Computed values

gallium antimonide (F-43m, cubic), C substituting for Ga at the (110) antiphase boundary, defect charge of +1 | PBEsol on rescaled r²SCAN geometries (VASP) (remark: not checked against measurements; the reference site may not be converged) | ΔE_seg (site adjacent to the fault plane, nearest position, negative = segregation favored) -0.503 eV